{"formula": "NaGaBiSb3", "sg": "Pnma", "xc": "r²SCAN+rVV10", "calculated minimum vertical gap between the valence and conduction bands [eV]": 0.55}
{"formula": "Y2Cu3Al5", "sg": "P4mm", "xc": "DFT (r2SCAN)", "bulk elastic modulus [GPa]": 98}
{"formula": "Dy3MgThS7", "sg": "Cm", "xc": "DFT (PBEsol)", "remark": "4f moments left out", "net spin moment [μ_B/atom]": 0.0}
{"formula": "Sc3InO6", "sg": "R3", "case": "(11-20) surface", "xc": "DFT (r2SCAN)", "surface energy σ [J/m2]": 1.6}
{"formula": "Rb3Ca2VMo2O12", "sg": "C2", "xc": "DFT (r2SCAN)", "optical dielectric constant calculated with r2SCAN": 2.97}
{"formula": "LiAlTiO4", "sg": "Imma", "xc": "r²SCANh", "calculated minimum vertical gap between the valence and conduction bands [eV]": 4.05, "volumetric mass density [g/cm3]": 3.57, "formation energy with respect to competing phases [meV per atom]": 40}
{"formula": "rock salt CaO", "xc": "DFT (r2SCAN)", "net spin moment [μ_B/atom]": 0.0}
{"formula": "LaRhTeO6", "sg": "P312", "case": "temperature: 300", "xc": "Boltzmann equation in PET-MAD, on a structure that the potential relaxed and DFT didn't", "phonon MFP at 50% of cumulative κ_L at 300 K from the Boltzmann transport equation with an MLIP [nm]": 24.7, "a-axis lattice thermal conductivity at 300 K (BTE, machine-learned potential) [W/(m K)]": 6.71, "lattice thermal conductivity along the b axis at 300 K from the Boltzmann transport equation with a machine-learning potential [W/(m K)]": 6.71, "κ_ph ∥ c (300 K, BTE, ML potential) [W/(m K)]": 4.93}
{"formula": "Ca2Cu3O5", "sg": "Cmmm", "xc": "Boltzmann equation in r²SCAN+U", "remark": "without scattering by spins", "lattice thermal conductivity anisotropy κ_max/κ_min at 300 K (r2SCAN+U, BTE)": 1.49, "lowest directional κ_L at 300 K (r2SCAN+U, phonon BTE) [W/(m K)]": 5.27, "Tr(κ_ph)/3 at 300 K from the phonon Boltzmann equation at the r2SCAN+U level [W/(m K)]": 6.33, "r2SCAN+U direction-averaged lattice thermal conductivity κ_L for 50 nm grains at 300 K [W/(m K)]": 4.9}
{"formula": "ZnGa2SiSb4", "sg": "I-42m", "xc": "HSE06+D3", "calculated minimum vertical gap between the valence and conduction bands [eV]": 1.29, "calculated energy gap including spin-orbit interaction [eV]": 0.87, "volumetric mass density [g/cm3]": 5.54, "formation energy with respect to competing phases [meV per atom]": 32}
{"formula": "KNbO2", "sg": "P6_3/mmc", "xc": "DFT (r2SCAN)", "net spin moment [μ_B/atom]": 0.0}
{"formula": "Cs6SBr", "sg": "C2/m", "case": "(131) surface", "xc": "r²SCAN+rVV10", "vacuum work function [eV]": 1.8}
{"formula": "Cs4Al3Ti4BO16", "sg": "I-42m", "xc": "DFT (r2SCAN)", "volumetric mass density [g/cm3]": 3.42, "formation energy with respect to competing phases [meV per atom]": 21, "cohesive energy of the solid [eV per atom]": 5.99}
{"formula": "RbNi2CoO6", "sg": "C2/m", "case": "(001) surface, no spin", "xc": "r²SCAN+U", "IP [eV]": 3.2}
{"formula": "NaLiBe2As2", "sg": "P4/nmm", "case": "temperature: 300", "xc": "DFT (r2SCAN)", "κ_L along c at 300 K (r2SCAN-BTE) [W/(m K)]": 2.27}
{"formula": "KNa2PO4", "sg": "Pna2_1", "xc": "DFT (PBEsol)", "modulus of rigidity [GPa]": 19, "Young's modulus E [GPa]": 50}